{"formula": "tetragonal AgPt2Mo", "sg": "P4/mmm, #123", "xc": "hybrid DFT (HSE06)", "calculated band-gap energy [eV]": 0.0}
{"formula": "Ba5SbP2", "sg": "Fmmm", "xc": "DFT (r2SCAN)", "DOS near EF (about ±0.4 eV) [states/eV per atom]": 0.524}
{"formula": "tetragonal Zn2SrGe2(100)", "sg": "P4/nmm, #129", "case": "4.3 Å film", "xc": "rev-vdW-DF2", "work function Φ [eV]": 3.9}
{"formula": "tetragonal CuAg3(110)", "sg": "P4/mmm, #123", "case": "8.0 Å film", "xc": "HSE03", "remark": "doubtful", "DOS near EF (about ±0.2 eV) [states/eV per atom]": 0.316}
{"formula": "trigonal Nb4Ta2C3N3", "sg": "P-3m1, #164", "case": "S atom occupying a N lattice site (SN) (next to 6 Ta), 1 in 12", "xc": "mBEEF", "remark": "doubtful: it includes the strain energy of another functional's geometry", "energy of substitution [eV]": 2.1}
{"formula": "monoclinic Co2FeCr", "sg": "C2/m, #12", "xc": "PET-OMat-S (machine-learned potential)", "isotropic shear modulus μ (Hill approximation) [GPa]": 111.8, "VRH Young's modulus [GPa]": 208.5, "highest Γ-point phonon frequency of the simulation cell [1/cm]": 290.3, "excess enthalpy over a mechanical mixture of Pmma CrCo and Pmma FeCo [meV per atom]": -9.269, "Poisson's ratio (Voigt–Reuss–Hill average)": -0.068, "longitudinal wave speed cL in a polycrystal [km s⁻¹]": 4.956}
{"formula": "tetragonal Fe5V4Nb", "sg": "P4/mmm, #123", "xc": "PET-OMat-S (machine-learned potential)", "remark": "without LO-TO splitting", "highest-frequency Γ mode without LO–TO splitting [1/cm]": 319}
{"formula": "TiW2Al9", "sg": "Fmmm", "xc": "DFT (r2SCAN)", "average volume per atom [A^3/atom]": 15}
{"formula": "hexagonal GaCuZr(11-20)", "sg": "P-6m2, #187", "case": "6.2 Å film", "xc": "hybrid DFT (HSE06)", "DOS near EF (about ±0.2 eV) [states/eV per atom]": 0.506}
{"formula": "tetragonal MnZrGe", "sg": "I4/mmm, #139", "xc": "DFT-PBEsol", "min. optical phonon freq. at Γ (imag. as negative) [1/cm]": 118.4}
{"formula": "hexagonal NbScN2(11-20)", "sg": "P63/mmc, #194", "case": "4.6 Å film", "xc": "DFT (r2SCAN)", "surface formation energy [J/m2]": 3.0}
{"formula": "tetragonal Zn4ScLa3", "sg": "P4/mmm, #123", "case": "neutral Zn vacancy (VZn) (5-fold site), 32-atom cell", "xc": "DFT (r2SCAN)", "DOS near EF (about ±0.4 eV) [states/eV per atom]": 0.934}